{"compound": "GdRbO2(11-20) surface", "space_group": "R-3m, No. 166", "system": "5.3 Å thick film", "method": "LDA", "largest spin moment on one atom [μB]": 6.822}
{"compound": "PdAsS", "space_group": "P213, No. 198", "system": "Te_S center, site fraction 1/8", "method": "GGA-PBEsol", "substitution energy [eV]": 0.72}
{"compound": "CuY2O4", "space_group": "Cmce, No. 64", "system": "Lu_Y center, site fraction 1/8", "method": "r²SCAN", "lattice constant a [Å]": 11.73, "lattice constant b [Å]": 5.442, "lattice constant c [Å]": 5.439, "mean distance from the doped site to its 6 nearest neighbours [Å]": 2.259, "change in volume per atom [%]": -0.433}
{"compound": "W3TaSSe7", "space_group": "Cm, No. 8", "method": "HSE06+D3(BJ)", "remark": "doubtful: a reported test of magnetic order or of stability may not show what is said of it", "density of states within about 0.4 eV of the Fermi level [states/eV per atom]": 0.191}